First-principles data

We ran ωB97M-V//PBE0-D3(BJ) on the gas-phase reaction Zn(NEt2)2 + H2O → Zn(NEt2)(OH) + HNEt2 (remark: not checked against measurements; the saddle lies below the separated products; the reactants first form a complex; the barrier from the reactants' complex may be much higher) and found that its one-step barrier height in enthalpy at 298 K with respect to the free reactants is -21.2 kJ/mol, its GTS − ΣG(separated reactants) at 298 K and 1 bar, one step is 24 kJ/mol, its GTS − ΣG(separated reactants) at 500 K and 1 bar, one step is 54 kJ/mol and its GTS − ΣG(separated reactants) at 700 K and 1 bar, one step is 83 kJ/mol.
When the gas-phase conversion of TiCl₄ to Ti(NH₂NH)Cl₃ via protonolysis by N₂H₄ with release of HCl is calculated with PW6B95-D3(BJ)//ωB97X-D3(BJ) (remark: the same calculation in ωB97M-V missed its lab check on activation energies), the ΔH‡ (298 K, singlet path, vs. separated reactants) is 12.7 kJ/mol.
We ran r²SCAN-D4//PBE0-D3(BJ) on the gas-phase reaction Zn(nBu)Cl → ZnHCl + C4H8 (C4H8: 1-butene) (remark: not checked against measurements) and found that its HTS − H_reactants at 298 K, single step is 187.7 kJ/mol.
When the gas-phase reaction VO(OiPr)3 + NH3 → VO(NH2)(OiPr)2 + iPrOH is calculated with ωB97M(2)//PBE0-D3(BJ) (remark: not checked against measurements; the barrier from the reactants' complex may be much higher), the one-step barrier height in enthalpy at 298 K with respect to the free reactants is 76.0 kJ/mol.
We ran r²SCAN-D4//PBE0-D3(BJ) on the gas-phase reaction Rh(allyl)(chd) + NH3 → Rh(NH2)(chd) + propene (chd: 1,3-cyclohexadiene) (remark: not checked against measurements; the saddle lies below the separated products; the barrier from the reactants' complex may be much higher) and found that its one-step barrier height in enthalpy at 298 K with respect to the free reactants is 56.5 kJ/mol.
When the gas-phase reaction Ti(NEt2)(OMe)3 → TiH(OMe)3 + EtN=CHMe is calculated with CCSD(T)//PBE0-D3(BJ) (remark: not checked against measurements), the HTS − H_reactants at 298 K, single step is 173.0 kJ/mol.
When the gas-phase reaction Ta(OEt)5 + H2 → TaH(OEt)4 + EtOH is calculated with PBE0-D3(BJ) (remark: not checked against measurements; the saddle lies below the separated products), the one-step barrier height in enthalpy at 298 K with respect to the free reactants is 102.2 kJ/mol and the activation entropy ΔS‡ at 298 K and 1 bar, elementary step, referenced to the isolated reactants is -125 J/(mol K).
We ran ωB97M-V//ωB97X-D3(BJ) on the gas-phase ligand exchange Co(CH2CHCH2)(CO)3 + SiH2Cl2 → CoH(CO)3 + SiHCl2CH2CHCH2 (remark: not checked against measurements; part of the path wasn't followed, so the barrier may be higher) and found that its ΔH‡ (298 K, singlet path, vs. separated reactants) is 95.8 kJ/mol.
When the gas-phase reaction InEt2(hmds) + H2O → InEt(hmds)(OH) + C2H6 (hmds: bis(trimethylsilyl)amido) is calculated with ωB97M-V//PBE0-D3(BJ) (remark: not checked against measurements; the barrier from the reactants' complex may be much higher), the one-step barrier height in enthalpy at 298 K with respect to the free reactants is 53.3 kJ/mol, the GTS − ΣG(separated reactants) at 298 K and 1 bar, one step is 102 kJ/mol, the GTS − ΣG(separated reactants) at 500 K and 1 bar, one step is 134 kJ/mol and the GTS − ΣG(separated reactants) at 700 K and 1 bar, one step is 166 kJ/mol.
When the gas-phase reaction SiF4 + H2S → SiF3(SH) + HF is calculated with CCSD(T)//PBE0-D3(BJ) (remark: not checked against measurements; the barrier from the reactants' complex may be much higher), the one-step barrier height in enthalpy at 298 K with respect to the free reactants is 184.9 kJ/mol.
We ran PW6B95-D3(BJ)//ωB97X-D3(BJ) on the gas-phase reaction WF6 + SiCl(OSiH3)3 → WClF5 + SiF(OSiH3)3 (second reactant: a molecular model of a chloride; surface modeled: silica) (remark: not checked against measurements) and found that its ΔH‡ (298 K, singlet path, vs. separated reactants) is 109.3 kJ/mol.
We ran CCSD(T)//ωB97M-V on the gas-phase reaction TaI5 + NH3 → TaI4(NH2) + HI (remark: not checked against measurements; the barrier from the reactants' complex may be much higher) and found that its one-step barrier height in enthalpy at 298 K with respect to the free reactants is 29.9 kJ/mol.
We ran PW6B95-D3(BJ)//ωB97X-D3(BJ) on the gas-phase reaction MoOF4 + Si(CH3)(OSiH3)3 → Mo(OSi(OSiH3)3)(CH3)F4 (second reactant: a molecular model of a methyl; surface modeled: a low-k organosilicate) (remark: not checked against measurements) and found that its ΔH‡ (298 K, singlet path, vs. separated reactants) is 190.9 kJ/mol.
When the gas-phase reaction PH2(OEt) → PH3 + MeCHO is calculated with r²SCAN-D4//PBE0-D3(BJ) (remark: not checked against measurements), the HTS − H_reactants at 298 K, single step is 304.7 kJ/mol.
We ran r²SCAN-D4//PBE0-D3(BJ) on the gas-phase reaction CoI2 + H2 → CoHI + HI (remark: not checked against measurements; the saddle lies below the separated products; spin-orbit coupling is treated only roughly; oxidative addition wasn't searched) and found that its one-step barrier height in enthalpy at 298 K with respect to the free reactants is 139.2 kJ/mol.
We ran PBE0-D3(BJ) on the gas-phase reaction SiF2(CH3)2 → SiF2CH2 + CH4 (remark: the same calculation in ωB97M-V missed its lab check on main-group barriers) and found that its transition-state enthalpy relative to reactants at 298 K, one step is 373.5 kJ/mol and its activation entropy at 298 K and 1 bar (one step) is 7 J/(mol K).
When the gas-phase reaction B(OtBu)3 → B(OH)(OtBu)2 + Me2C=CH2 is calculated with CCSD(T)//PBE0-D3(BJ) (remark: not checked against measurements), the HTS − H_reactants at 298 K, single step is 249.3 kJ/mol.
When the gas-phase reaction Si(OEt)4 + H2S → Si(OEt)3(SH) + EtOH is calculated with r²SCAN-D4//PBE0-D3(BJ) (remark: not checked against measurements; the barrier from the reactants' complex may be much higher), the one-step barrier height in enthalpy at 298 K with respect to the free reactants is 109.7 kJ/mol.
We ran RPBE//PBE0-D3(BJ) on the gas-phase reaction Al(acac)Cl2 → Al(CH3)Cl2 + CH3C(O)CHCO (acac: acetylacetonate) (remark: the same calculation in ωB97M-V missed its lab check on main-group barriers; the saddle lies below the separated products; a bond opens before this saddle, over an unknown barrier) and found that its transition-state enthalpy relative to reactants at 298 K, one step is 253.5 kJ/mol.
When Al(CH₃)₃ + CH₃CH(CH₃)OH → Al(CH₃CH(CH₃)O)(CH₃)₂ + CH₄ (protonolysis, gas phase) is calculated with r²SCAN-D4//ωB97X-D3(BJ) (remark: the same calculation in ωB97M-V missed its lab check on activation energies), the ΔH‡ (298 K, singlet path, vs. separated reactants) is -42.5 kJ/mol.
We ran PW6B95-D3(BJ)//ωB97X-D3(BJ) on the gas-phase ligand exchange MoO2I2 + SiH2Cl2 → MoH(O)2I + SiHCl2I (remark: not checked against measurements) and found that its ΔH‡ (298 K, singlet path, vs. separated reactants) is 99.3 kJ/mol.
We ran ωB97M-V//PBE0-D3(BJ) on the gas-phase reaction PH2(OEt) → PH2(OH) + C2H4 (remark: not checked against measurements) and found that its HTS − H_reactants at 298 K, single step is 263.3 kJ/mol, its GTS − G_reactants at 298 K and 1 bar, single step is 261 kJ/mol, its GTS − G_reactants at 500 K and 1 bar, single step is 259 kJ/mol and its GTS − G_reactants at 700 K and 1 bar, single step is 257 kJ/mol.
We ran CCSD(T)//PBE0-D3(BJ) on the gas-phase reaction Rh(EtCp)(chd) → Rh(cyclo[CH2CHCHCHCHCH]) + EtCpH (EtCpH: 1-ethylcyclopentadiene, chd: 1,3-cyclohexadiene) (remark: the same calculation in ωB97M-V missed its lab check on main-group barriers; the saddle lies below the separated products) and found that its transition-state enthalpy relative to reactants at 298 K, one step is 301.7 kJ/mol.
We ran r²SCAN-D4//PBE0-D3(BJ) on the gas-phase reaction SeH2 + H2O → SeH(OH) + H2 (remark: not checked against measurements; the barrier from the reactants' complex may be much higher) and found that its one-step barrier height in enthalpy at 298 K with respect to the free reactants is 344.6 kJ/mol.